DFT results

With HSE06, we obtain for AlN4TaZn2 (I-4) a calculated E_gap of 4.00 eV. Calculations on MgPtSi (F-43m) with r²SCAN yield a calculated E_gap of 0.00 eV. As measured, MgPtSi (phase not stated) has a band gap of 0 eV (a metal, no gap). With r²SCAN, we obtain for CaCo2O6Pt (C2) a calculated E_gap of 1.88 eV. Calculations on PbSnSr4 (P21/m) with HSE06 yield a calculated E_gap of 0.50 eV. With r²SCAN, we obtain for HoCuAgIn (F-43m) (remark: 4f levels left out) a calculated E_gap of 0.00 eV. Calculations on SrTi(BO3)2 (R-3) with HSE06 yield a calculated E_gap of 4.88 eV. Calculations on MoZn7 (Fm-3m) with r²SCAN yield a calculated E_gap of 0.00 eV. With HSE06, we obtain for CsHO4W (P21/c) a calculated E_gap of 6.38 eV. With GW (G0W0@r²SCAN), we obtain for defect chalcopyrite Ga2Te4Zn (I-4) a calculated E_gap of 2.08 eV. Experimentally, Ga2Te4Zn (I-4) has a band gap of 1.35 eV (defect chalcopyrite, 298 K, structure uncertain). Calculations on MoNa2O6Te (R3) with r²SCAN yield a calculated E_gap of 3.03 eV. With r²SCAN, we obtain for AgMgPd (P63/mmc) a calculated E_gap of 0.00 eV. Calculations on BeHLi2Sb (R3m) with HSE06 yield a calculated E_gap of 2.06 eV.